formula & space group & functional & result & experimental value \\
\hline
GdAg2Si2 & I4/mmm & r2SCAN & density 7.68 g/cm^3; formation energy with respect to competing phases -20 meV per atom; atomization energy per atom 4.23 eV atom⁻¹; DOS(E_F) 0.20 per eV per atom & - \\
SrSn2N2 & P-3m1, no. 164 & r2SCAN & density 5.96 g/cm^3; formation energy with respect to competing phases 121 meV per atom; atomization energy per atom 3.85 eV atom⁻¹ & - \\
Hf2Zr3O10 & I4/mmm, no. 139 & r2SCAN & density 8.03 g/cm^3; atomization energy per atom 7.58 eV atom⁻¹ & - \\
Rh5Cu2Ga3 & R-3m, no. 166 & r2SCAN & density 10.74 g/cm^3; atomization energy per atom 4.85 eV atom⁻¹; DOS(E_F) 0.533 per eV per atom & - \\
Mn2SeS & R-3m, no. 166 & r2SCAN+rVV10 & density 5.02 g/cm^3; formation energy with respect to competing phases 30 meV per atom; atomization energy per atom 4.16 eV atom⁻¹ & - \\
manganese telluride (MnTe) & P6_3/m, no. 176 & PBEsol & density 6.79 g/cm^3; DOS(E_F) 0.35 per eV per atom & MnTe (α, NiAs type, P63/mmc): density 6.08 g/cm³ (293 K, X-ray unit cell volume) \\
BaSO4 & I-42m & PBE & density 3.76 g/cm^3; formation energy with respect to competing phases 17 meV per atom; atomization energy per atom 5.12 eV atom⁻¹ & BaSO4 (Pnma): cohesive energy 2929 kJ/mol (298 K, standard enthalpy of atomisation); BaSO4 (barite, Pnma): density 4.473 g/cm³ (single crystal, 298 K) \\
Sr4Bi2O & I4mm, no. 107 & r2SCAN+rVV10 & density 5.96 g/cm^3; formation energy with respect to competing phases -72 meV per atom; atomization energy per atom 3.98 eV atom⁻¹ & - \\